DFT results

Mo₃Si (trimolybdenum silicide) (No. 223), Co_Mo defect / RPBE on r²SCAN geometries / atomic magnetic moment of cobalt: 0.7 Bohr magnetons
Mo₃Al (No. 223), vacancy-mediated Co diffusion, replacing molybdenum, with a molybdenum-site vacancy as its partner / r2SCAN / magnetic moment of Co at the transition state: 0.96 Bohr magnetons / relaxation volume at the saddle point: -4.3 Å^3 / d_min(Co-Mo) at the TS: 2.33 angstrom / d_min(Co-Al) at the TS: 2.48 angstrom
RhAl (Pm-3m), Co migration by the vacancy mechanism, on Rh's site, paired with a vacancy of Rh / PBEsol on r²SCAN geometries / magnetic moment of Co at the transition state: 0 Bohr magnetons